{"compound": "Si(CH3)2(OCH(CH2N(CH3)2)(CH3)) adsorbed on Cu(111)", "method": "rev-vdW-DF2", "minimum adsorbate–surface N–Cu distance [Å]": 2.33, "minimum adsorbate–surface O–Cu distance [Å]": 2.16, "minimum adsorbate–surface Si–Cu distance [Å]": 2.34, "d_C–C of the adsorbed species [Å]": 1.53, "maximum C–N bond distance in the adsorbate [Å]": 1.48, "intra-adsorbate C–O bond length [Å]": 1.44}